According to r²SCAN, tetragonal Ca4PdAu3 intermetallic (I4/mmm, No. 139) has a number of 4d electrons per palladium atom in filled states of 9.7, a Pd 4d-band center vs. E_F (occupied states) of -2.72 eV, a number of 5d electrons per gold atom in filled states of 9.8 and an Au 5d-band center vs. E_F (occupied states) of -4.83 eV. According to r²SCAN, tetragonal La2Rh3GaGe4 (lanthanum rhodium gallium germanide) (P-4m2, No. 115) has a number of 5d electrons per lanthanum atom in filled states of 2.1, a La 5d-band center vs. E_F (occupied states) of -2.57 eV, a number of 4f electrons per lanthanum atom in filled states of 0.2, a La 4f-band center vs. E_F (occupied states) of -1.71 eV, a number of 4d electrons per rhodium atom in filled states of 8.4 and a Rh 4d-band center vs. E_F (occupied states) of -2.51 eV. According to r2SCAN+U, PaUO4 (I41/amd) has a number of 6d electrons per protactinium atom in filled states of 1.4, an occupied Pa 6d band centre relative to the VBM of -6.55 eV, a number of 5f electrons per protactinium atom in filled states of 1.6, an occupied Pa 5f band centre relative to the VBM of -3.99 eV, a number of 6d electrons per uranium atom in filled states of 1.2 and an occupied U 6d band centre relative to the VBM of -6.17 eV. At the r²SCAN level, orthorhombic RbH2PO2 (Pnma, No. 62) shows a number of 2p electrons per oxygen atom in filled states of 5.1 and an occupied O 2p band centre relative to the VBM of -1.70 eV. According to r²SCAN, KBrF6 (R-3m) has a number of 3p electrons per potassium atom in filled states of 6.0, an occupied K 3p band centre relative to the VBM of -10.22 eV, a number of 4p electrons per bromine atom in filled states of 2.2, an occupied Br 4p band centre relative to the VBM of -7.18 eV, a number of 2p electrons per fluorine atom in filled states of 5.4 and an occupied F 2p band centre relative to the VBM of -2.76 eV. According to r²SCAN, Ag7In4Ga (C2/m) has a number of 4s electrons per gallium atom in filled states of 1.4, a Ga 4s-band center vs. E_F (occupied states) of -6.37 eV, a number of 4p electrons per gallium atom in filled states of 2.2 and a Ga 4p-band center vs. E_F (occupied states) of -3.64 eV. At the r²SCAN level, Zr4IrSi (P4/mcc) shows a number of 4d electrons per zirconium atom in filled states of 3.0, a Zr 4d-band center vs. E_F (occupied states) of -1.66 eV, a number of 5d electrons per iridium atom in filled states of 7.9, an Ir 5d-band center vs. E_F (occupied states) of -3.24 eV, a number of 3p electrons per silicon atom in filled states of 3.0 and a Si 3p-band center vs. E_F (occupied states) of -2.84 eV. According to r²SCAN, V6Ru5Rh (C2/m) has a number of 3d electrons per vanadium atom in filled states of 3.8, a V 3d-band center vs. E_F (occupied states) of -2.56 eV, a number of 4d electrons per ruthenium atom in filled states of 7.3, a Ru 4d-band center vs. E_F (occupied states) of -3.25 eV, a number of 4d electrons per rhodium atom in filled states of 8.2 and a Rh 4d-band center vs. E_F (occupied states) of -3.62 eV.